Compound; Space group; Functional; Theoretical band gap Eg [eV]; experiment
K3BiTe3; P213; DD-r2SCANH with spin-orbit coupling; 2.16; -
ditin trioxide; R-3; DD-RSH-CAM with spin-orbit coupling; 3.89; -
Co₂Mn₂GeSi; Pmc2₁; r2SCAN; 0.00; -
stannous telluride; F-43m; HSEsol; 0.14; SnTe (Fm-3m): band gap = 0.18 eV